First-principles data

CsMnIrH6 [P21/c]; r2SCAN; ΔHf -0.35 eV/atom